Computed values

According to r2SCAN+rVV10 with HSE06 band edges, Sn on the In site in monoclinic BiIn3S4 in Cc (4a (0.03, 0.39, 0.78), allowed μi giving the lowest defect ΔHf) has a defect formation energy with EF halfway between the VBM and CBM of -0.22 eV.
According to r2SCAN with HSE06 band edges, Tm on the Sc site in half-Heusler ScAuSn (in the growth regime where the defect forms most readily) has a ΔEf(q = 0) with the Fermi energy at the VBM of 0.12 eV.
At the r2SCAN level, the (121) facet of orthorhombic Sr3Ag4In4 in Immm (outermost layer In, subsurface Ag) shows an isotropic part of the surface stress tensor (positive for tension) of 0.6 N/m.
At the r2SCAN+rVV10 with HSE06 band edges level, F on the Se site in tetragonal CdZnSe2 in P-4m2 shows a photoluminescence linewidth at 300 K for recombination of a valence-band hole with the defect in charge state -1 of 0.40 eV.